Crystal & Symmetry & Case & Functional & Remark & Result \\
\hline
TaSc₂C₂ & #15 & - & PBEsol & without LO-TO splitting & highest-frequency Γ mode without LO–TO splitting 698 1/cm \\
InSc₃N₄ & #221 & - & PBEsol & - & V/N 11.6 Å^3/atom \\
Cu₆AgRh & #25 & - & PBEsol & - & V/N 12.4 Å^3/atom \\
Sn₂Ge₃Se₅ & #71 & - & PET-MAD-S 1.6 (machine-learned potential) & - & V/N 24.4 Å^3/atom \\
Al₄AuCuY₆ & #139 & on the lattice of Sc6CuAuAl4 & HSEsol & - & density of states within about 0.4 eV of the Fermi energy 0.414 states/eV per atom \\
FeBi₂TiO₆ & #146 & - & r²SCAN & - & net magnetic moment μ 0.40 μB per atom \\
L10 RhV & - & at 6 GPa & r²SCAN & - & density of states within about 0.2 eV of the Fermi energy 1.010 states/eV per atom; Fermi-surface average of v_F 4.665 10⁵ m/s \\
Au₂Mo & #191 & - & EAM (force field) & - & Voigt–Reuss–Hill shear modulus 43.31 GPa; Hill-averaged Young's modulus 120.2 GPa; c11 264.6 GPa; c12 160.3 GPa; c13 122.4 GPa; c33 267.9 GPa \\